First-principles data

Calculations on the (0001) facet of Ti3Se4 [P6_3/m] (8.9 Å thick film) with LDA yield a N(E) within ~0.2 eV of EF of 0.838 states/eV per atom.